Computed values

CdZn2Te2Se (space group Cmc21) / the study of doping limits (r²SCAN+rVV10, against HSE06's band edges) / n-type Fermi-level pinning position below the conduction band edge 0.06 eV / p-type pinning level E_pin − E_VBM -0.47 eV / larger of the doping-limit offsets E_C − E_lim(n) and E_lim(p) − E_V 0.06 eV